MACE-MPA-0 (machine-learned potential) gives TiNi2Pd (P4/mmm) a formation energy referenced to the Pm-3m phases of TiPd3 and TiNi3 of 45.48 meV per atom.
PET-OMAD-S (machine-learned potential) gives the tetragonal BaBiY (100) surface (No. 139) (9.8 Å thick film) a surface energy of 0.58 J/m².
vdW-DF-cx gives monoclinic Hf4Ni3PdTi4 (No. 6) a density of states within about 0.4 eV of the Fermi energy of 1.009 states/eV per atom.
HSE06 predicts that the monoclinic C6NbTi5 (010) surface (No. 12) (13.8 Å thick film) has an electron work function of 3.80 eV.